First-principles data

## Heusler LaAu2In
DFT-r2SCAN results
formation energy from the elements: -0.76 eV/atom

## LiBeBr3 (Cmc21)
DFT-PBE results
formation energy from the elements: -1.22 eV/atom

## Cs2ZnSiO4 (#8)
DFT-r2SCAN results
formation energy from the elements: -2.28 eV/atom

## LaFe3Al (#129)
DFT-PBE results
formation energy from the elements: -0.08 eV/atom

## CsLi2NbSe4 (#111)
DFT-HSE06 results
formation energy from the elements: -1.19 eV/atom

## YCo3 (R-3m)
DFT-PBE results
formation energy from the elements: -0.17 eV/atom

## La2EuS2F4 (#139)
DFT-r2SCAN results
formation energy from the elements: -3.68 eV/atom

## Na2PdSe2 (Immm)
DFT-r2SCAN results
formation energy from the elements: -0.94 eV/atom

## Cu4Mn5F18 (#1)
DFT-r2SCAN results
formation energy from the elements: -2.41 eV/atom

## RuICl7 (#5)
r2SCAN+rVV10 results
formation energy from the elements: -0.58 eV/atom

## K2HfF6 (#66)
DFT-r2SCAN results
formation energy from the elements: -3.69 eV/atom

## BiOF (#98)
DFT-HSE06 results
formation energy from the elements: -1.58 eV/atom

## Mg3Zn3N4 (P3m1)
DFT-HSE06 results
formation energy from the elements: -0.39 eV/atom

## Mg2Pb (#225)
DFT-r2SCAN results
formation energy from the elements: -0.17 eV/atom
expt.: formation enthalpy = -52.72 kJ/mol (antifluorite, 300 K)

## YTe (#63)
DFT-PBE results
formation energy from the elements: -1.27 eV/atom

## V15Bi (#202)
DFT-PBEsol results
formation energy from the elements: 0.04 eV/atom